Simulation summary

Q: What does SevenNet-l3i5 (machine-learned potential) give for Ag2 Ba1 Te4 Zr1 [Cmm2, #35]?
A: The formation enthalpy is -0.76 eV per atom.

Task: estimate the r2SCAN meta-GGA result for ordered Sn₀.₅Si₀.₅O₂ [C2, #5] (remark: doubtful: it includes the strain energy of another functional's geometry).
Answer: formation enthalpy -2.23 eV per atom